Calculated properties

- SrPd2Bi2 (P21/m): r2SCAN+rVV10 heat of formation -0.6 eV atom⁻¹
- rhombohedral La2SnSe (lanthanum tin selenide) (R-3m, #166): r2SCAN+rVV10 heat of formation -1.6 eV atom⁻¹
- LaPtGe2 (Immm): DFT (r2SCAN) heat of formation -1.0 eV atom⁻¹
- cubic In4BiAs3 (indium bismuth arsenide) (P-43m, #215): r2SCAN+rVV10 heat of formation -0.2 eV atom⁻¹
- Y3Rh2Cu (P-3m1): DFT (r2SCAN) heat of formation -0.7 eV atom⁻¹
- hexagonal Hf-Sn compound Hf2Sn (P63/mmc, #194): DFT (r2SCAN) heat of formation -0.3 eV atom⁻¹
- HfZr5C5 (C2/m): DFT (r2SCAN) heat of formation -0.9 eV atom⁻¹
- ScFeAl (Amm2): DFT (r2SCAN) heat of formation -0.4 eV atom⁻¹
- Hf5ZnSn3 (P63/mcm): DFT (r2SCAN) heat of formation -0.5 eV atom⁻¹
- BaCdAsF (P4/nmm): r2SCAN+rVV10 heat of formation -2.1 eV atom⁻¹
- monoclinic Ca2AlTaO6 (calcium aluminum tantalum oxide) (P21/c, #14): DFT (r2SCAN) heat of formation -3.4 eV atom⁻¹
- palmierite-type Ba3Nb2O8: DFT (r2SCAN) heat of formation -3.2 eV atom⁻¹
- cubic La-Bi compound LaBi (Fm-3m, #225): r2SCAN+rVV10 heat of formation -1.3 eV atom⁻¹ [observed: formation enthalpy -53 kcal/mol (NaCl type)]
- 2H delafossite AgAlO2: DFT (r2SCAN) heat of formation -2.2 eV atom⁻¹
- triclinic Zr7N8 (zirconium nitride) (P-1, #2): DFT (r2SCAN) heat of formation -1.9 eV atom⁻¹
- rhombohedral LiNbO3 (R3c, #161): DFT (r2SCAN) heat of formation -2.8 eV atom⁻¹ [observed: formation enthalpy -1365.2 kJ/mol, or -2.8299 eV/atom (hexagonal, 298 K)]
- tetragonal TaNbO4 (tantalum niobium oxide) (I41, #80): DFT (r2SCAN) heat of formation -2.8 eV atom⁻¹
- tetragonal Ga4GeSb2Se (I-42m, #121): r2SCAN+rVV10 heat of formation -0.2 eV atom⁻¹
- orthorhombic Y-Cu-In compound Y6Cu2In (Immm, #71): DFT (r2SCAN) heat of formation -0.3 eV atom⁻¹
- monoclinic Sc5O2 (scandium oxide) (C2/c, #15): DFT (r2SCAN) heat of formation -1.8 eV atom⁻¹
- orthorhombic Y3CrC3 (yttrium chromium carbide) (Cmcm, #63): DFT (PBEsol) heat of formation -0.4 eV atom⁻¹
- tetragonal Mn-Fe-Co compound Mn3FeCo4 (P4/mmm, #123): DFT (r2SCAN) heat of formation -0.2 eV atom⁻¹
- orthorhombic Y3MnC3 (yttrium manganese carbide) (Cmcm, #63): DFT (r2SCAN) heat of formation -0.4 eV atom⁻¹
- tetragonal Co-Be compound CoBe3 (I4/mmm, #139): r2SCAN+rVV10 heat of formation -0.2 eV atom⁻¹